First-principles data

We ran MACE-MPA-0 (machine-learned potential) on ScHf₃C₂Te₂ [P3m1] and found that its B_0 is 145 GPa.
We ran SevenNet-0+D3(BJ) (machine-learned potential) on TaMoReSe₆ [Cm] (under +2.25% shear between [001] and [010]) and found that its strain energy per atom is 0.445 meV/atom and its shearing stress is 0.311 GPa.
When PtTaNbTe₆ [Cm] (ε_biax = +3% in the (001) plane) is calculated with HSE12s, the density of states N(E) averaged over approximately E_F ± 0.2 eV is 0.186 states/eV per atom.
We ran SevenNet-l3i5 (machine-learned potential) on VZrCN [R3m] (+1% strain applied along the [0001] axis) and found that its average volume per atom is 10.7 Å³ per atom.
When La₄Sc₂O [I4/mmm] is calculated with r²SCAN+D3(BJ)-ATM, the density of states N(E) averaged over approximately E_F ± 0.2 eV is 1.388 states/eV per atom.
We ran GGA-PBEsol on SnGe₄Te₅ [Cm] (-1% strain applied along the [100] axis) and found that its average volume per atom is 27.0 Å³ per atom.
When U₄Te₃O₄ [I4/mmm] (+3% strain applied along the [001] axis) is calculated with optPBE-vdW, the net magnetic moment μ is 0.91 μB/atom.
When FeNb₂S₆ [Cm] is calculated with rVV10, the average volume per atom is 18.8 Å³ per atom.
When Mo₃Au₂ [I4/mmm] is calculated with r²SCAN+SOC, the density of states N(E) averaged over approximately E_F ± 0.2 eV is 0.671 states/eV per atom.
We ran r²SCAN50 on PtZr₃S₆Se₂ [R3̄m] (+0.8% strain applied along the [0001] axis) and found that its computed electronic band gap is 3.29 eV.
We ran MS1 on MoSeTe [Pm] (ε_biax = -1.5% in the (001) plane) and found that its density of states N(E) averaged over approximately E_F ± 0.4 eV is 0.261 states/eV per atom.
We ran r²SCAN+rVV10 on CdCr₂VO₆ [R3] and found that its largest local spin magnetic moment μ_spin is 2.602 μ_B.
We ran GGA-PBEsol on LiNbCoAl [F4̄3m] (-0.8% strain applied along the [110] axis) and found that its median optical transition energy is 2.155 eV, its strain energy per atom is 0.692 meV/atom and its σ (uniaxial, tension positive) is -2.067 GPa.
When Bi₂InS₄Cl [C2/m] is calculated with vdW-DF3-opt1, the orientationally averaged effective hole mass (harmonic average) is 0.538 m_0.
When C₆H₈N₁₀O₁₀ [P1̄] ((010) in-plane biaxial strain of +1.6%, no out-of-plane cell relaxation) is calculated with B3PW91, the computed direct band gap is 4.028 eV.
When Li2CdGeS3Te [Cm] is calculated with GW (G0W0@HSE06), the computed electronic band gap is 3.07 eV.
We ran r²SCAN on InGa₃PBi₃ [Pmm2] and found that its ΔE_f is -0.07 eV per atom.
We ran MS-PBEl on KNdO₂ [R3̄m] and found that its net magnetic moment μ is 0.75 μB/atom.
When Nb₂MoIr [Fm3̄m] is calculated with RPA@r²SCAN (remark: doubtful: it includes the strain energy of another functional's geometry), the ΔE_f is -0.32 eV per atom.
When Hf3Ta2SbN6 [P3m1] is calculated with r²SCAN, the computed electronic band gap is 0.00 eV.
When C₅H₁₃N₃O₃ [P1̄] is calculated with rev-vdW-DF2 (remark: doubtful), the CBM effective mass is 6.26 m_0.
We ran rSCAN on CaLa₂PbO₆ [R3̄] (remark: doubtful: it includes the strain energy of another functional's geometry) and found that its ΔE_f is -2.85 eV per atom.
We ran r²SCAN on Cu₃ZnAl₂ [Imma] and found that its computed electronic band gap is 0.00 eV.
When Ca₂PdCuP₂ [P6̄m2] (ε_biax = -1% in the (0001) plane) is calculated with HSE, the density of states N(E) averaged over approximately E_F ± 0.2 eV is 0.131 states/eV per atom.